[DFT-r2SCAN] amorphous InGaZnO4, O atom (bonded to 1 Ga and 3 Zn; 2.73 Å from the defect) at an O vacancy (charge 0; the missing O was bonded to 1 In, 1 Ga and 1 Zn; nearest metals In at 1.4 Å, Ga at 1.6 Å, Zn at 2.3 Å, Zn at 2.8 Å and Zn at 3.0 Å) (remark: not checked against measurements; a learned potential made the glass; with the core hole its sign may differ): O 1s binding energy shift without final-state effects, relative to the O average in the defect-free film = 0.27 eV, initial-state oxygen 1s core-electron binding energy minus that of the same atom without the defect = 0.10 eV